Calculated properties

compound; space group; theory; remark; result
Ba4PtAg3; Pmm2; DFT (r2SCAN); -; "elastic constant (C11) 44.2 GPa; elastic constant (C12) 21.0 GPa; elastic constant (C13) 18.4 GPa; elastic constant (C22) 44.3 GPa; elastic constant (C23) 21.5 GPa; elastic constant (C33) 36.6 GPa"
Pd3AuAl2; P21/m; DFT (r2SCAN); -; elastic constant (C46) 2.9 GPa
BaCaSiS4; P21/m; r2SCAN+rVV10; elastically unstable; "elastic constant (C11) 75.5 GPa; elastic constant (C12) 19.3 GPa; elastic constant (C13) 30.0 GPa; elastic constant (C22) 75.4 GPa; elastic constant (C23) 18.3 GPa; elastic constant (C33) 94.2 GPa"
Mg₃PdO₂(BO₃)₂; C2/m, #12; DFT (r2SCAN); -; elastic constant (C46) -8.6 GPa
Ni3ZrS3; R-3; DFT (r2SCAN); -; elastic constant (C15) 14.2 GPa
MnIr₄Ga₃; I4/mmm, #139; DFT (r2SCAN); -; "elastic constant (C11) 386 GPa; elastic constant (C12) 155 GPa; elastic constant (C13) 186 GPa; elastic constant (C33) 345 GPa; elastic constant (C44) 115 GPa; elastic constant (C66) 79.6 GPa"
Sc₂TaWC₄; P2/m, #10; DFT (r2SCAN); -; elastic constant (C46) 20.8 GPa
GdMg2Ag; Fm-3m; DFT (r2SCAN); -; "elastic constant (C11) 69.9 GPa; elastic constant (C12) 40.2 GPa; elastic constant (C44) 26.9 GPa"